{"compound": "hafnium sulfide HfS", "space_group": "I41md", "system": "(100) slab, 11.8 Å film", "method": "HSEsol", "calculated energy band gap [eV]": 0.29}
{"compound": "Pt-Sn compound Pt5Sn", "space_group": "C2/m", "system": "(100) slab, 16.7 Å film", "method": "hybrid DFT (HSE06)", "calculated energy band gap [eV]": 0.00}
{"compound": "Ge3P4", "space_group": "P-43m", "system": "substitutional Si impurity at the Ge site, 1 in 24", "method": "DFT (r2SCAN)", "a [angstrom]": 5.221, "average of the 4 shortest interatomic distances from the doping site [angstrom]": 2.286, "atomic volume change ΔΩ/Ω0 [%]": -0.362}
{"compound": "lithium lutetium sulfide LiLuS2", "space_group": "I41/amd", "system": "(101) slab, 9.5 Å film", "method": "r2SCAN+D3(BJ)", "surface energy [J/m²]": 0.76}
{"compound": "iron germanide Fe3Ge", "space_group": "Pm-3n", "system": "neutral Fe vacancy, 32-atom cell, Ge-rich", "method": "SevenNet-l3i5 (machine-learned potential)", "E_form [eV]": 0.60}
{"compound": "Fe-Pt compound Fe3Pt", "space_group": "R-3m", "system": "(0001) slab, 5.2 Å film", "method": "DFT (r2SCAN)", "WF [eV]": 4.46}
{"compound": "Li2SiTeO6", "space_group": "R3", "method": "DFT (r2SCAN)", "a [angstrom]": 4.892, "c lattice constant [angstrom]": 14.24}
{"compound": "Sc-Ir compound Sc2Ir", "space_group": "Fd-3m", "system": "substitutional Hf impurity at the Sc site (6-fold site), 1 in 16", "method": "DFT (r2SCAN)", "a [angstrom]": 12.29, "average of the 6 shortest interatomic distances from the doping site [angstrom]": 2.698, "atomic volume change ΔΩ/Ω0 [%]": 0.355}
{"compound": "Ni-Au-In compound Ni2AuIn4", "system": "thin (10-11)-oriented layer, about 7 Å thick (on the ordered crystal's own axes), with Sn for the outermost In", "method": "DFT (r2SCAN)", "remark": "doubtful", "electronic density of states near the Fermi level (within about 0.2 eV) [states/eV per atom]": 0.528}
{"compound": "SrZn2Al5", "space_group": "Immm", "system": "(100) surface, 10.4 Å film", "method": "hybrid DFT (HSE06)", "calculated energy band gap [eV]": 0.00}
{"compound": "In3AlAs2Sb2", "space_group": "P3m1", "system": "Se substituting for Sb (site 2 of 2), 1 in 8", "method": "DFT (r2SCAN)", "remark": "doubtful", "energy of substitution [eV]": -0.41}
{"compound": "(100)-oriented KNaEuNbO5 surface", "space_group": "P4/nmm", "system": "11.3 Å film", "method": "GAM", "remark": "doubtful: it includes the strain energy of another functional's geometry", "surface energy [J/m²]": 0.71}
{"compound": "Ge2Bi2Se5", "space_group": "Cm", "system": "(010) surface, 8.6 Å film", "method": "r2SCAN+rVV10", "remark": "doubtful: it includes the strain energy of another functional's geometry", "surface energy [J/m²]": 0.34}
{"compound": "Mo3As", "space_group": "Pm-3n", "method": "SG4", "electronic density of states near the Fermi level (within about 0.4 eV) [states/eV per atom]": 0.652, "G_Hill [GPa]": 100.5, "VRH-averaged elastic modulus E [GPa]": 266.7, "c11 [GPa]": 414.9, "c12 [GPa]": 179.2, "c44 [GPa]": 90.29}
{"compound": "In5GaP5As", "space_group": "Pmm2", "system": "neutral In vacancy (site 3 of 5), 24-atom cell", "method": "DFT (r2SCAN)", "average outward relaxation of the first-neighbor shell around the defect [angstrom]": -0.092, "greatest distance moved by any host atom [angstrom]": 0.119}
{"compound": "MgCdSSe", "space_group": "Cm", "system": "neutral Se antisite on the S site (next to 2 Cd and 2 Mg), 36-atom cell, from the pure elements", "method": "hybrid DFT (HSE06)", "E_form [eV]": 0.18}
{"compound": "Zr3Se2", "space_group": "I4/mmm", "method": "PET-MAD-S 1.6 (machine-learned potential)", "c44 [GPa]": 29.79, "Poisson's ratio (Hill)": 0.262, "aggregate compressional wave velocity VP [km s⁻¹]": 4.488, "transverse wave speed cT in a polycrystalline solid [km s⁻¹]": 2.550, "Debye temperature from elastic wave velocities [K]": 300.7}
{"compound": "SbAs3Te6", "space_group": "P21/m", "system": "P substituting for As (site 1 of 3), 1 in 12", "method": "evGW0@r2SCAN", "calculated largest energy gap near the Fermi level [eV]": 0.659, "calculated highest occupied to lowest unoccupied eigenvalue gap [eV]": 0.659}
{"compound": "CoPd2Ni4", "space_group": "R3m", "method": "DFT (r2SCAN)", "cell volume per atom [Å³/atom]": 12.1}
{"compound": "ScZnCrO4", "space_group": "Imma", "system": "neutral Sc vacancy, 28-atom cell", "method": "optB88-vdW", "remark": "doubtful", "total magnetic moment per cell [Bohr magnetons]": 0.053, "maximum spin magnetic moment on a single atom [Bohr magnetons]": 2.095}
{"compound": "GeP", "system": "neutral P vacancy in a sheet, 48-atom cell, P-rich", "method": "MACE-MPA-0 (machine-learned potential)", "E_form [eV]": 0.91}
{"compound": "Li-Hf-Pt-Al compound LiHfPtAl", "space_group": "F-43m", "method": "evGW0@r2SCAN", "calculated largest energy gap near the Fermi level [eV]": 1.870, "calculated highest occupied to lowest unoccupied eigenvalue gap [eV]": 1.870}
{"compound": "Ba-Sr-Zn-Ga compound Ba2SrZn2Ga2", "space_group": "R-3m", "method": "DFT-PBEsol", "cell volume per atom [Å³/atom]": 32.1}
{"compound": "BaSr2MgSi2O8", "space_group": "P-3m1", "system": "substitutional Cl impurity at the O site (6-fold site), 1 in 24", "method": "DSH", "calculated highest occupied to lowest unoccupied eigenvalue gap [eV]": 3.925, "total magnetic moment per cell [Bohr magnetons]": 1, "maximum spin magnetic moment on a single atom [Bohr magnetons]": 0.087}